Simulation summary

RbB3N2H12 [P21/c]; r²SCAN; stiffness matrix element C44 4.8 GPa; stiffness matrix element C55 5.7 GPa; stiffness matrix element C66 8.1 GPa; stiffness matrix element C15 3.8 GPa; stiffness matrix element C25 1.8 GPa; stiffness matrix element C35 0.4 GPa
La2Fe2O3S2 [I4/mmm]; r²SCAN; stiffness matrix element C11 200 GPa; stiffness matrix element C12 85.6 GPa; stiffness matrix element C13 56.3 GPa; stiffness matrix element C33 108 GPa; stiffness matrix element C44 41.5 GPa; stiffness matrix element C66 72.5 GPa
RaPbF6 [R-3]; r²SCAN; stiffness matrix element C11 75.1 GPa; stiffness matrix element C12 19.9 GPa; stiffness matrix element C13 13.4 GPa; stiffness matrix element C33 105 GPa; stiffness matrix element C44 13.4 GPa; stiffness matrix element C14 -4.7 GPa
La3InO3 [C2/m]; r²SCAN; stiffness matrix element C11 122 GPa; stiffness matrix element C12 63.7 GPa; stiffness matrix element C13 49.5 GPa; stiffness matrix element C22 135 GPa; stiffness matrix element C23 50.8 GPa; stiffness matrix element C33 112 GPa
Sc3As2Te [P6_3/mmc]; r²SCAN; stiffness matrix element C11 151 GPa; stiffness matrix element C12 47.2 GPa; stiffness matrix element C13 53.9 GPa; stiffness matrix element C33 142 GPa; stiffness matrix element C44 68.5 GPa
ScAgAlSn [Pmmm]; r²SCAN; stiffness matrix element C44 56.4 GPa; stiffness matrix element C55 47.1 GPa; stiffness matrix element C66 52.1 GPa
BaSr3Au2 [C2/m]; r²SCAN; stiffness matrix element C46 1.8 GPa
Y2AgGe [Amm2]; r²SCAN; stiffness matrix element C11 130 GPa; stiffness matrix element C12 59.5 GPa; stiffness matrix element C13 51.6 GPa; stiffness matrix element C22 116 GPa; stiffness matrix element C23 39.9 GPa; stiffness matrix element C33 141 GPa
Cs2S2O8 [P2_1/c]; r²SCAN; stiffness matrix element C46 -0.1 GPa
Ga2Te2Se [Cc]; r2SCAN+rVV10; stiffness matrix element C44 22.6 GPa; stiffness matrix element C55 15.9 GPa; stiffness matrix element C66 21.5 GPa; stiffness matrix element C15 -0.8 GPa; stiffness matrix element C25 -0.3 GPa; stiffness matrix element C35 -2.0 GPa
orthorhombic SrGe2; r²SCAN; stiffness matrix element C11 48.2 GPa; stiffness matrix element C12 24.8 GPa; stiffness matrix element C13 27.0 GPa; stiffness matrix element C22 72.0 GPa; stiffness matrix element C23 20.2 GPa; stiffness matrix element C33 65.9 GPa
Ca3AuGe3 [C2/m]; r²SCAN; stiffness matrix element C11 102 GPa; stiffness matrix element C12 31.0 GPa; stiffness matrix element C13 24.8 GPa; stiffness matrix element C22 129 GPa; stiffness matrix element C23 30.9 GPa; stiffness matrix element C33 109 GPa